{"compound": "CuAsP", "space_group": "P2_1/c, #14", "method": "r2SCAN", "calculated smallest direct band-gap energy Eg,dir [eV]": 0.90}